Calculated properties

(113)-oriented Bi₂Pd₂Sr surface (P4/nmm, #129) / r²SCAN / surface energy: 0.7 J/m²